Computed values

1. am-InGaZnO₄, Zn atom (bonded to 4 O at 1.86 to 2.08 Å), quenched structure 4, no defects: LAK on r2SCAN geometries (remark: such values missed their lab check; a learned potential made the glass) quadrupole coupling C_Q of ⁶⁷Zn -21.7 MHz